Relaxed structures from a DFT study of interstitial H in amorphous In-Si oxide (In:Si = 5:1)

They can include metastable forms and reference structures, such as a clean host or a free molecule. Learned potentials proposed many of the starting structures, and made any amorphous part.

A periodic cell (HIn50O95Si10, charge -1), relaxed in HSE06:
156
Lattice="12.6622 0 0 0 12.6622 0 0 0 12.6622" pbc="T T T"
O 0.458 2.822 0.046
O 7.968 6.213 0.014
O 2.949 7.21 0.002
Si 11.716 6.548 0.068
Si 11.494 2.596 0.178
O 0.127 5.354 0.179
O 11.112 1.022 0.309
O 9.127 8.526 0.348
O 1.728 9.889 0.313
O 5.086 9.308 0.384
O 4.963 12.096 0.375
O 1.201 0.079 0.466
O 5.721 2.569 0.657
O 11.635 10.662 0.673
O 9.116 11.934 0.712
In 3.978 3.901 0.803
O 5.565 5.354 0.764
In 7.052 11.429 0.941
O 3.074 1.97 0.996
In 3.518 10.653 1.014
Si 7.204 2.248 1.322
O 2.39 5.104 1.464
Si 2.705 6.706 1.509
O 10.983 6.733 1.505
O 11.195 3.346 1.612
In 0.251 9.02 1.559
O 6.938 0.727 1.824
In 8.844 7.111 1.796
In 4.705 0.911 1.925
In 0.542 4.24 1.932
In 10.867 12.327 1.861
In 1.533 0.915 2.331
O 7.695 3.388 2.339
O 1.502 7.412 2.364
In 5.465 8.467 2.353
O 6.792 10.166 2.497
O 3.961 6.895 2.571
In 6.274 5 2.746
O 6.968 6.962 2.745
O 3.131 12.239 2.657
O 4.495 4.07 2.833
O 3.723 9.64 2.769
O 12.399 0.216 3.128
O 9.473 1.329 3.16
In 9.779 3.384 3.236
O 1.502 2.821 3.3
O 9.534 5.41 3.413
O 12.02 8.895 3.361
O 9.635 11.514 3.369
O 12.618 5.227 3.661
In 11.34 6.799 3.663
O 4.974 1.629 3.805
O 9.457 7.873 3.785
Si 9.007 0.167 4.178
In 10.27 9.723 4.258
In 3.589 3.151 4.393
In 2.759 6.966 4.359
In 3.331 10.761 4.414
In 6.841 10.552 4.493
O 7.078 4.727 4.649
O 5.565 8.847 4.554
O 7.462 12.595 4.575
O 11 3.022 4.982
In 0.452 3.738 5.037
In 8.415 6.338 5.001
In 11.906 0.254 5.137
O 2.428 4.905 5.111
O 2.305 8.878 5.147
O 8.596 10.077 5.446
O 11.682 10.846 5.378
O 5.084 11.377 5.444
O 1.913 11.871 5.498
O 9.852 0.268 5.596
In 5.603 0.837 5.574
O 4.508 6.715 5.623
O 0.758 1.55 5.693
O 11.677 7.766 5.711
In 0.426 9.429 5.768
O 3.375 1.51 5.856
Si 5.541 7.938 5.882
O 4.939 3.856 6.018
Si 6.566 3.946 5.989
O 7.107 2.398 6.072
O 7.098 7.512 6.144
Si 2.061 0.662 6.226
O 10 5.884 6.396
In 10.596 3.361 6.979
O 12.582 4.198 7.003
In 3.629 5.23 6.977
Si 10.755 7.202 6.97
In 9.249 11.242 6.977
O 7.264 4.815 7.11
O 5.039 8.784 7.192
O 2.256 6.782 7.408
O 9.731 8.347 7.482
O 5.97 0.309 7.566
In 5.345 10.955 7.679
O 1.808 0.609 7.843
O 0.843 9.511 7.793
O 11.621 1.643 7.911
In 2.912 8.671 7.997
O 7.504 10.384 7.959
O 3.311 10.71 8.043
In 7.556 1.757 8.063
O 2.419 3.829 8.074
In 7.739 8.239 8.089
O 10.94 10.969 8.115
O 11.764 7.066 8.26
O 8.828 0.149 8.389
In 0.755 2.511 8.418
In 0.718 5.724 8.372
O 9.302 3.191 8.542
H 6.534 6.923 8.604
O 4.589 5.227 8.959
In 11.732 9.245 9.021
In 10.98 0.11 9.117
O 6.263 2.96 9.141
In 6.871 5.109 9.078
In 1.727 11.51 9.088
In 3.813 3.296 9.569
O 12.347 4.278 9.634
O 8.788 5.812 9.722
In 7.795 11.396 9.842
O 5.622 10.799 9.875
O 3.434 8.339 10.05
In 10.279 4.456 10.126
O 7.68 8.612 10.118
O 0.127 12.5 10.156
O 1.782 2.553 10.27
O 1.578 6.28 10.292
O 0.712 9.868 10.357
In 3.792 6.343 10.628
O 10.423 9.048 10.568
O 9.809 11.979 10.706
O 7.077 0.527 10.837
O 4.395 1.765 10.877
O 2.814 12.084 10.871
In 4.887 12.394 10.913
In 9.1 7.423 11.115
In 6.408 2.483 11.2
In 1.114 4.401 11.244
O 6.577 4.548 11.154
In 5.981 9.081 11.214
O 5.718 6.936 11.339
In 1.692 8.3 11.338
O 10.589 2.943 11.536
O 3.351 4.402 11.46
O 10.743 6.146 11.522
In 2.23 1.273 11.798
O 7.519 10.557 11.796
In 9.227 0.827 11.946
In 0.411 11.314 11.901
Si 6.502 5.785 12.198
In 9.785 10.251 12.166
O 12.55 7.925 12.466
O 8.122 2.359 12.638

A periodic cell (HIn50O95Si10, charge -1), relaxed in r2SCAN:
156
Lattice="12.6622 0 0 0 12.6622 0 0 0 12.6622" pbc="T T T"
Si 11.679 6.527 0.015
O 8.129 2.354 0.065
Si 11.451 2.448 0.084
O 0.074 5.309 0.133
O 7.91 6.153 0.071
O 2.833 7.22 0.121
O 11.111 0.863 0.227
O 9.103 8.444 0.283
O 5.132 9.386 0.347
O 1.661 9.874 0.31
O 4.917 12.093 0.344
O 1.253 0.007 0.528
O 11.565 10.617 0.682
O 9.005 11.809 0.675
O 5.709 2.551 0.758
In 6.934 11.216 0.794
In 3.952 3.885 0.924
O 5.522 5.342 0.946
O 3.05 1.952 1.047
In 3.464 10.651 0.979
Si 7.205 2.177 1.411
O 11.099 3.235 1.468
O 2.31 5.059 1.507
O 10.989 6.756 1.471
Si 2.563 6.671 1.619
In 0.172 9.019 1.565
O 6.926 0.623 1.802
In 0.497 4.067 1.836
In 8.835 7.084 1.815
In 10.768 12.288 1.872
In 4.718 0.862 1.955
In 1.526 0.868 2.401
O 1.271 7.301 2.439
In 5.385 8.404 2.369
O 7.658 3.308 2.466
O 6.757 10.085 2.484
O 3.776 6.918 2.706
O 3.653 9.594 2.719
O 3.15 12.207 2.715
O 6.953 6.971 2.844
O 4.457 4.134 2.948
In 6.304 4.951 2.879
O 12.295 0.345 3.099
O 9.445 1.338 3.09
In 9.832 3.428 3.183
O 1.533 2.797 3.321
O 9.426 5.432 3.314
O 9.51 11.519 3.388
O 12.25 4.869 3.471
In 11.51 6.796 3.54
O 12.09 9.011 3.469
O 9.582 7.907 3.748
O 4.979 1.66 3.816
Si 8.89 0.218 4.121
In 10.327 9.801 4.317
In 3.539 3.133 4.435
In 3.44 10.732 4.4
In 2.562 7.036 4.549
In 6.867 10.531 4.47
O 7.351 12.619 4.519
O 5.517 8.874 4.6
O 7.109 4.809 4.785
In 8.429 6.484 4.939
O 11.005 2.851 4.987
In 0.464 3.833 5.031
In 11.708 0.672 5.097
O 2.356 4.927 5.165
O 2.325 9.023 5.263
O 11.641 11.2 5.347
O 12.506 6.84 5.453
O 8.6 10.059 5.519
O 5.117 11.398 5.474
O 1.934 11.854 5.519
O 9.646 0.41 5.58
In 5.608 0.882 5.597
O 0.814 1.624 5.694
O 4.472 6.747 5.658
In 0.591 10.061 5.792
O 3.398 1.476 5.899
Si 5.524 7.956 5.936
O 7.117 2.499 6.142
O 4.901 3.863 6.054
Si 6.529 4.035 6.092
Si 2.048 0.67 6.239
O 7.08 7.526 6.221
O 10.072 6.003 6.282
O 10.874 8.609 6.268
Si 11.328 6.996 6.547
H 10.037 8.799 6.77
In 9.181 11.448 6.942
In 10.562 3.333 6.975
O 12.536 4.183 7.016
In 3.668 5.279 7.021
O 7.055 4.954 7.273
O 5.02 8.795 7.251
O 2.289 6.835 7.447
O 5.986 0.359 7.595
In 5.35 10.977 7.664
O 11.595 1.596 7.824
O 0.841 9.683 7.821
O 1.769 0.609 7.853
In 8.12 8.378 8.023
In 2.933 8.727 8.001
O 7.511 10.478 7.98
In 7.518 1.834 8.114
O 2.402 3.925 8.133
O 11.834 7.091 8.106
O 3.308 10.769 8.061
O 10.845 10.956 8.1
In 0.733 2.502 8.398
In 0.775 5.698 8.38
O 8.825 0.256 8.461
O 9.252 3.217 8.522
O 4.614 5.325 9.04
In 11.695 9.229 8.978
In 10.957 0.112 9.136
In 1.656 11.498 9.089
O 6.165 2.955 9.25
In 6.785 5.11 9.254
In 3.828 3.298 9.609
O 12.338 4.26 9.631
O 8.708 5.686 9.773
O 7.173 7.937 9.825
O 5.586 10.819 9.837
In 7.773 11.46 9.835
In 10.265 4.404 10.135
O 3.489 8.392 10.14
O 1.791 2.525 10.245
O 0.096 12.545 10.181
O 1.563 6.304 10.319
O 10.123 8.987 10.331
O 0.574 9.847 10.384
In 3.718 6.333 10.741
O 9.8 11.919 10.71
O 7.07 0.493 10.948
O 4.343 1.729 10.947
O 2.721 12.028 10.898
In 4.787 12.361 10.883
In 5.761 8.986 11.03
In 8.909 7.348 11.08
In 1.107 4.367 11.234
In 6.358 2.44 11.322
O 6.432 4.52 11.291
O 10.567 2.767 11.414
In 1.654 8.328 11.371
O 3.317 4.367 11.524
O 10.673 6.133 11.486
O 5.556 6.9 11.573
O 7.519 10.305 11.606
In 2.206 1.267 11.835
In 0.342 11.344 11.925
In 9.137 0.759 11.96
In 9.762 10.174 12.096
Si 6.41 5.755 12.346
O 12.484 7.925 12.421
O 0.423 2.721 12.643

A periodic cell (HIn50O95Si10, charge -1), relaxed in HSE06:
156
Lattice="12.6622 0 0 0 12.6622 0 0 0 12.6622" pbc="T T T"
Si 11.66 6.514 0.024
O 8.11 2.341 0.054
Si 11.423 2.489 0.099
O 0.063 5.306 0.137
O 7.902 6.159 0.063
O 2.847 7.205 0.111
O 11.06 0.911 0.237
O 9.096 8.45 0.289
O 1.677 9.864 0.338
O 5.123 9.335 0.359
O 4.914 12.06 0.36
O 1.192 0.044 0.494
O 5.693 2.532 0.74
O 11.58 10.623 0.66
O 9.024 11.811 0.688
In 6.958 11.25 0.826
In 3.947 3.88 0.904
O 5.52 5.323 0.91
O 3.048 1.943 1.018
In 3.492 10.599 0.998
Si 7.187 2.181 1.398
O 11.088 3.26 1.492
O 2.318 5.058 1.502
O 10.946 6.706 1.467
Si 2.591 6.666 1.611
In 0.177 8.999 1.564
O 6.911 0.631 1.8
In 0.5 4.077 1.837
In 8.819 7.094 1.812
In 10.795 12.281 1.846
In 4.699 0.854 1.938
In 1.529 0.876 2.362
O 7.643 3.316 2.442
O 1.331 7.321 2.443
In 5.413 8.406 2.381
O 6.755 10.105 2.489
O 3.811 6.909 2.688
O 3.706 9.599 2.75
O 3.122 12.193 2.682
O 6.942 6.956 2.8
O 4.469 4.097 2.921
In 6.29 4.955 2.855
O 12.305 0.362 3.055
O 9.439 1.351 3.123
In 9.818 3.422 3.194
O 1.538 2.788 3.316
O 9.442 5.421 3.369
O 12 8.931 3.39
O 9.558 11.532 3.38
O 12.285 4.882 3.47
In 11.427 6.757 3.554
O 4.928 1.618 3.806
O 9.516 7.904 3.757
Si 8.912 0.205 4.132
In 10.327 9.788 4.31
In 3.532 3.139 4.418
In 3.427 10.749 4.397
In 2.573 7.061 4.501
In 6.867 10.531 4.475
O 7.374 12.61 4.524
O 5.564 8.857 4.607
O 7.08 4.826 4.768
In 11.72 0.65 5.032
O 11.017 2.844 4.994
In 0.465 3.849 5.03
In 8.412 6.486 4.976
O 2.354 4.948 5.149
O 2.285 9.04 5.206
O 11.703 11.182 5.266
O 12.472 6.821 5.436
O 8.61 10.102 5.5
O 5.111 11.389 5.46
O 1.958 11.864 5.541
O 9.683 0.38 5.585
In 5.597 0.867 5.573
O 0.786 1.603 5.7
O 4.437 6.778 5.672
In 0.617 10.09 5.849
O 3.377 1.507 5.894
O 4.877 3.89 6.026
Si 5.524 7.959 5.953
O 7.075 2.499 6.114
Si 6.503 4.038 6.067
Si 2.042 0.686 6.244
O 10.911 8.646 6.245
O 10.052 6.059 6.295
O 7.061 7.506 6.258
Si 11.32 7.028 6.54
H 10.102 8.847 6.778
In 10.605 3.275 6.987
O 12.553 4.169 7.016
In 3.644 5.285 7.012
In 9.16 11.442 6.963
O 5 8.815 7.246
O 7.036 4.93 7.258
O 2.296 6.836 7.504
O 5.982 0.354 7.557
In 5.352 10.98 7.675
O 1.778 0.622 7.858
O 11.612 1.617 7.926
O 0.856 9.707 7.853
In 8.203 8.397 8.045
O 7.494 10.508 7.997
In 7.521 1.826 8.067
O 2.409 3.918 8.142
O 11.85 7.126 8.09
In 2.954 8.72 8.056
O 3.318 10.759 8.09
O 10.853 10.963 8.081
In 0.75 2.517 8.406
In 0.756 5.715 8.388
O 8.822 0.267 8.457
O 9.254 3.238 8.482
O 4.624 5.285 9.037
In 11.697 9.248 8.998
In 10.954 0.091 9.148
In 1.672 11.506 9.09
O 6.208 2.916 9.247
In 6.803 5.03 9.237
In 3.808 3.306 9.623
O 12.33 4.293 9.627
O 8.68 5.677 9.799
O 7.258 8.06 9.88
O 5.575 10.82 9.865
In 7.752 11.464 9.851
In 10.257 4.418 10.12
O 3.471 8.367 10.15
O 0.088 12.474 10.172
O 1.766 2.536 10.262
O 1.566 6.288 10.328
O 10.187 9 10.395
O 0.6 9.805 10.403
In 3.728 6.321 10.721
O 9.771 11.935 10.71
O 4.341 1.725 10.914
O 2.719 12.045 10.9
In 4.781 12.353 10.911
O 7.047 0.476 10.973
In 8.924 7.359 11.084
In 5.812 8.993 11.073
In 1.087 4.375 11.236
In 6.352 2.422 11.311
O 6.443 4.493 11.281
O 10.556 2.827 11.431
In 1.651 8.29 11.386
O 3.305 4.366 11.517
O 10.678 6.144 11.471
O 5.577 6.875 11.516
O 7.513 10.353 11.651
In 2.186 1.267 11.822
In 0.38 11.306 11.92
In 9.122 0.751 11.978
In 9.76 10.178 12.112
Si 6.416 5.74 12.318
O 12.487 7.902 12.456
O 0.398 2.744 12.661

A periodic cell (HIn50O95Si10, charge -1), relaxed in r2SCAN:
156
Lattice="12.6622 0 0 0 12.6622 0 0 0 12.6622" pbc="T T T"
O 8.186 2.412 0.022
O 0.427 2.7 0.044
O 2.894 7.223 0.048
Si 11.645 6.481 0.06
Si 11.448 2.451 0.17
O 0.079 5.296 0.174
O 9.208 8.351 0.246
O 11.095 0.867 0.344
O 5.086 9.383 0.307
O 1.633 9.838 0.355
O 4.853 12.086 0.365
O 5.713 2.534 0.558
O 1.224 12.593 0.573
O 11.527 10.559 0.745
In 6.895 11.29 0.708
O 9.004 11.733 0.738
In 3.991 3.823 0.812
O 5.541 5.289 0.811
O 3.048 1.906 0.944
In 3.429 10.644 1.019
Si 7.159 2.235 1.295
O 2.383 5.054 1.432
O 11.125 3.268 1.543
O 10.924 6.642 1.505
Si 2.679 6.65 1.546
In 0.163 8.955 1.626
O 6.929 0.684 1.752
In 8.809 7.047 1.807
In 4.731 0.886 1.933
In 0.568 4.082 1.861
In 10.764 12.211 1.958
In 5.431 8.453 2.3
In 1.541 0.869 2.405
O 7.605 3.339 2.404
O 1.457 7.347 2.414
O 6.736 10.161 2.434
O 3.93 6.874 2.599
O 6.922 6.961 2.693
O 3.15 12.203 2.724
O 3.669 9.573 2.768
O 4.471 4.043 2.859
In 6.253 4.986 2.855
O 12.31 0.38 3.07
O 9.432 1.279 3.091
In 9.776 3.36 3.2
O 1.593 2.795 3.311
O 9.418 5.377 3.386
O 12.493 5.038 3.474
O 11.998 8.821 3.47
O 9.51 11.444 3.502
In 11.328 6.708 3.627
O 4.969 1.614 3.823
O 9.442 7.879 3.855
Si 8.913 0.189 4.166
In 3.558 3.127 4.417
In 2.641 7.133 4.368
In 6.909 10.528 4.439
In 3.422 10.771 4.421
In 10.356 9.72 4.517
O 5.624 8.834 4.569
O 7.374 12.597 4.559
O 11.141 2.814 4.873
O 6.887 4.907 4.87
In 0.479 3.88 5.038
In 11.784 0.711 5.085
O 2.353 5.013 5.112
In 8.485 6.354 5.107
O 11.719 11.294 5.23
O 2.274 9.049 5.257
O 5.144 11.371 5.475
O 9.671 0.463 5.607
In 5.633 0.868 5.629
O 4.37 6.815 5.637
O 1.974 11.881 5.584
O 0.898 1.669 5.699
O 11.66 6.394 5.683
O 8.559 10.017 5.684
O 3.465 1.485 5.937
Si 5.468 7.971 5.92
In 0.561 10.107 5.91
O 4.791 3.883 6.098
Si 6.42 4.008 6.15
O 7.034 2.485 6.192
Si 2.102 0.706 6.275
O 9.281 4.729 6.281
O 6.936 7.376 6.32
O 11.413 8.947 6.292
Si 11.102 7.426 6.762
In 10.602 3.233 6.906
O 9.48 7.358 6.914
O 12.57 4.133 7.038
H 8.675 4.75 7.046
In 3.53 5.339 6.977
In 9.198 11.553 6.982
O 4.996 8.859 7.215
O 6.912 4.666 7.532
O 2.184 6.907 7.48
O 6.028 0.361 7.636
In 7.999 8.526 7.733
In 5.348 11.037 7.692
O 11.653 1.505 7.752
O 1.813 0.674 7.891
O 0.918 9.844 7.947
In 2.914 8.785 8.018
O 2.341 3.988 8.14
O 7.57 10.504 8.055
O 3.341 10.818 8.12
O 10.87 11.068 8.131
O 11.799 7.281 8.249
In 7.535 1.994 8.289
In 0.715 2.538 8.366
In 0.642 5.768 8.366
O 8.808 0.276 8.54
O 9.45 3.094 8.615
O 4.553 5.379 9
In 11.713 9.364 8.996
In 1.689 11.589 9.128
In 10.936 0.203 9.208
In 6.698 5.757 9.237
O 7.115 7.882 9.526
In 3.674 3.391 9.632
O 12.318 4.296 9.626
O 8.75 5.739 9.696
O 5.594 10.873 9.87
In 7.785 11.487 9.909
In 10.231 4.354 10.137
O 3.491 8.431 10.141
O 10.033 9.034 10.238
O 1.735 2.546 10.264
O 1.506 6.359 10.322
O 0.099 12.591 10.276
O 0.521 9.863 10.473
O 4.66 1.872 10.552
In 3.67 6.374 10.732
O 9.829 11.927 10.79
O 2.771 12.159 10.888
In 4.821 12.484 10.917
In 6.69 2.458 10.961
O 6.404 4.556 11.045
In 9.005 7.328 11.029
In 5.72 9.015 10.976
In 1.042 4.407 11.229
O 7.03 0.272 11.297
O 5.628 6.9 11.419
In 1.599 8.322 11.393
O 10.629 2.771 11.472
O 3.247 4.413 11.491
O 10.703 6.084 11.482
O 7.532 10.162 11.591
In 1.987 1.242 11.837
In 0.256 11.305 11.992
In 9.154 0.725 12.089
In 9.734 10.138 12.115
Si 6.434 5.703 12.221
O 12.446 7.888 12.489
O 7.927 6.111 12.625

A periodic cell (HIn50O95Si10, charge -1), relaxed in HSE06:
156
Lattice="12.6622 0 0 0 12.6622 0 0 0 12.6622" pbc="T T T"
O 0.395 2.715 0.053
Si 11.638 6.472 0.076
O 2.89 7.215 0.065
Si 11.414 2.492 0.179
O 0.077 5.295 0.185
O 11.014 0.92 0.345
O 9.207 8.358 0.251
O 5.105 9.36 0.315
O 1.654 9.841 0.375
O 4.859 12.059 0.365
O 1.141 12.63 0.542
O 5.65 2.504 0.619
O 11.535 10.568 0.709
In 6.899 11.262 0.72
O 9.001 11.715 0.726
In 3.976 3.825 0.839
O 5.555 5.251 0.81
O 3.021 1.902 0.937
In 3.467 10.604 1.028
Si 7.126 2.222 1.272
O 2.377 5.059 1.458
O 10.89 6.602 1.505
O 11.119 3.289 1.567
Si 2.675 6.654 1.565
In 0.169 8.963 1.627
O 6.935 0.665 1.719
In 8.803 7.059 1.81
In 4.72 0.875 1.913
In 0.559 4.086 1.872
In 10.78 12.213 1.919
In 5.454 8.438 2.317
In 1.54 0.874 2.373
O 7.608 3.318 2.372
O 1.468 7.367 2.429
O 6.758 10.14 2.438
O 3.926 6.888 2.609
O 6.917 6.936 2.66
O 3.124 12.193 2.689
In 6.278 4.958 2.849
O 3.732 9.592 2.784
O 4.477 4.061 2.878
O 12.312 0.391 3.029
O 9.442 1.284 3.108
In 9.77 3.351 3.208
O 1.593 2.792 3.31
O 9.412 5.356 3.411
O 11.941 8.792 3.414
O 12.506 5.046 3.486
O 9.555 11.449 3.471
In 11.303 6.69 3.624
O 4.943 1.59 3.806
O 9.425 7.86 3.867
Si 8.935 0.169 4.156
In 3.564 3.133 4.415
In 2.652 7.141 4.374
In 6.905 10.526 4.435
In 3.409 10.786 4.412
In 10.364 9.72 4.499
O 7.392 12.587 4.536
O 5.663 8.815 4.58
O 11.144 2.809 4.888
O 6.894 4.909 4.869
In 11.783 0.7 5.025
In 0.486 3.879 5.036
O 2.349 5.029 5.126
In 8.497 6.345 5.13
O 2.245 9.066 5.202
O 11.767 11.288 5.186
O 5.14 11.365 5.449
O 9.696 0.423 5.598
In 5.64 0.858 5.597
O 8.573 10.053 5.645
O 1.998 11.89 5.598
O 0.871 1.651 5.694
O 11.626 6.404 5.678
O 4.359 6.837 5.665
O 3.451 1.512 5.918
Si 5.475 7.975 5.936
In 0.576 10.12 5.936
O 4.785 3.911 6.091
O 7.009 2.497 6.195
Si 6.411 4.025 6.153
Si 2.099 0.723 6.265
O 9.291 4.743 6.306
O 6.936 7.375 6.345
O 11.434 8.956 6.256
Si 11.103 7.453 6.751
In 10.631 3.249 6.911
O 9.486 7.401 6.931
O 12.592 4.143 7.033
In 3.524 5.342 6.99
In 9.198 11.529 6.979
H 8.678 4.736 7.061
O 4.995 8.876 7.217
O 6.903 4.693 7.525
O 2.202 6.918 7.524
O 6.05 0.33 7.58
In 5.349 11.037 7.686
O 11.659 1.547 7.843
In 7.983 8.496 7.776
O 1.828 0.701 7.882
O 0.932 9.869 7.965
In 2.928 8.786 8.079
O 7.586 10.474 8.063
O 3.355 10.809 8.144
O 10.864 11.042 8.127
In 7.566 1.977 8.248
O 2.351 3.995 8.166
O 11.82 7.314 8.228
In 0.727 2.56 8.375
In 0.645 5.788 8.377
O 8.815 0.258 8.511
O 9.448 3.128 8.586
O 4.554 5.367 9.025
In 11.726 9.367 9.018
In 1.716 11.625 9.11
In 10.936 0.171 9.201
In 6.702 5.738 9.253
O 7.092 7.862 9.546
O 12.321 4.333 9.622
In 3.664 3.4 9.664
O 8.752 5.753 9.713
O 5.589 10.877 9.874
In 7.775 11.486 9.901
In 10.232 4.367 10.117
O 3.496 8.415 10.168
O 0.095 12.514 10.248
O 1.718 2.555 10.281
O 1.516 6.353 10.338
O 10.047 9.026 10.258
O 4.694 1.883 10.517
O 0.528 9.799 10.495
In 3.676 6.362 10.748
O 9.801 11.946 10.782
In 6.725 2.459 10.861
O 2.779 12.209 10.874
In 4.83 12.498 10.927
O 6.416 4.549 11.048
In 5.727 9.01 10.985
In 9.022 7.321 11.053
In 1.024 4.415 11.236
O 7.018 0.274 11.261
O 5.617 6.889 11.44
In 1.596 8.287 11.42
O 10.611 2.85 11.493
O 3.229 4.411 11.513
O 10.721 6.096 11.478
O 7.525 10.169 11.589
In 1.955 1.252 11.842
In 0.292 11.268 11.973
In 9.102 0.709 12.102
In 9.73 10.138 12.105
Si 6.435 5.693 12.224
O 12.452 7.872 12.531
O 8.112 2.404 12.628
O 7.922 6.123 12.623

A periodic cell (In50O95Si10), relaxed in r2SCAN:
155
Lattice="12.6622 0 0 0 12.6622 0 0 0 12.6622" pbc="T T T"
O 2.988 7.217 0.027
Si 11.376 2.516 0.217
O 0.102 5.34 0.151
O 9.047 8.372 0.188
O 8.176 2.361 0.276
O 5.239 9.334 0.343
O 4.941 12.009 0.279
O 11.05 0.924 0.39
O 1.695 9.826 0.381
O 1.058 12.639 0.558
O 5.711 2.408 0.731
O 5.673 5.062 0.7
O 11.513 10.508 0.731
O 9.013 11.736 0.738
O 3.021 1.859 0.838
In 3.96 3.785 0.845
In 6.941 11.16 0.82
In 3.545 10.496 1.039
O 2.376 5.053 1.396
O 11.052 6.88 1.439
Si 2.724 6.642 1.516
Si 7.169 2.096 1.554
O 11.132 3.297 1.623
In 0.134 8.903 1.595
In 8.864 6.968 1.715
In 4.642 0.768 1.84
O 6.884 0.529 1.876
In 0.53 4.094 1.85
In 10.773 12.208 1.955
In 1.512 0.824 2.379
O 1.526 7.394 2.365
In 5.566 8.356 2.358
O 6.964 6.851 2.545
O 6.882 10.026 2.524
O 3.977 6.826 2.578
O 3.082 12.066 2.621
O 7.513 3.209 2.67
O 4.466 4.037 2.866
In 6.26 4.947 2.854
O 3.916 9.543 2.861
O 12.361 0.177 3.134
O 9.406 1.261 3.113
O 9.463 5.385 3.137
O 1.598 2.759 3.253
In 9.73 3.347 3.493
O 12.635 5.137 3.486
O 12.061 8.838 3.505
O 9.563 11.419 3.534
In 11.355 6.708 3.579
O 4.786 1.482 3.73
O 9.469 7.804 3.869
Si 8.928 0.153 4.189
In 2.666 7.11 4.338
In 3.535 3.078 4.395
In 3.382 10.765 4.424
In 10.356 9.65 4.488
In 6.965 10.419 4.528
O 7.399 12.485 4.585
O 11.359 2.7 4.824
O 6.061 8.546 4.759
O 6.819 5.062 4.95
In 0.514 3.862 5.021
In 11.857 0.659 5.121
O 2.375 4.982 5.094
In 8.684 6.111 5.079
O 2.241 9.036 5.181
O 11.619 11.269 5.437
In 5.606 0.778 5.494
O 5.154 11.279 5.475
O 9.669 0.485 5.631
O 9.258 4.148 5.562
O 1.958 11.853 5.59
O 0.986 1.663 5.725
O 11.516 6.293 5.661
O 4.344 6.828 5.666
O 7.007 2.397 5.775
O 8.644 9.92 5.754
In 0.53 10.039 5.899
O 3.537 1.403 5.992
O 4.793 3.853 6.02
Si 6.428 3.91 6.052
Si 5.535 7.832 6.104
Si 2.148 0.665 6.309
O 11.366 8.869 6.314
In 10.604 3.279 6.836
Si 11.051 7.346 6.763
In 3.539 5.316 6.941
O 6.755 7.046 6.893
O 9.417 7.195 6.896
In 9.429 11.467 6.949
O 12.571 4.152 7.033
O 4.985 8.899 7.223
O 6.146 0.434 7.545
O 2.2 6.903 7.48
O 6.88 4.081 7.621
In 8.041 8.522 7.741
In 5.4 11.064 7.689
O 11.654 1.544 7.76
In 7.752 1.907 7.757
O 1.812 0.642 7.916
O 0.965 9.78 7.921
In 2.956 8.786 8.022
O 7.625 10.514 8.029
O 2.367 3.987 8.114
O 3.385 10.841 8.135
O 11.768 7.214 8.242
O 10.993 11.059 8.235
In 0.74 2.544 8.331
O 8.896 0.268 8.444
In 0.672 5.761 8.374
O 9.397 3.046 8.569
O 4.641 5.384 8.929
In 6.81 5.729 8.932
In 11.79 9.302 9.015
In 1.718 11.566 9.147
In 11 0.231 9.24
In 3.719 3.404 9.591
O 12.325 4.288 9.64
O 8.812 5.75 9.558
O 7.231 7.916 9.614
O 5.664 10.953 9.85
In 7.839 11.577 9.838
In 10.238 4.355 10.106
O 3.59 8.434 10.142
O 1.786 2.571 10.229
O 10.109 9.02 10.248
O 4.902 1.925 10.333
O 1.593 6.343 10.305
O 0.152 12.623 10.343
O 0.655 9.889 10.437
In 3.771 6.357 10.694
O 9.85 11.964 10.78
O 6.556 4.504 10.889
O 2.81 12.237 10.872
In 4.838 12.544 10.862
O 7.204 0.591 11.023
In 8.995 7.318 10.968
In 5.83 9.019 10.971
In 1.091 4.418 11.228
In 6.576 2.54 11.425
O 5.697 6.853 11.428
In 1.719 8.328 11.378
O 10.5 2.814 11.527
O 3.334 4.395 11.469
O 10.713 6.113 11.455
O 7.544 10.319 11.564
In 1.797 1.219 11.776
In 0.274 11.23 12.008
In 9.157 0.754 12.097
Si 6.526 5.627 12.13
In 9.725 10.14 12.087
O 12.525 7.932 12.354
O 8.028 5.998 12.53
O 0.353 2.752 12.64
Si 11.706 6.545 12.642
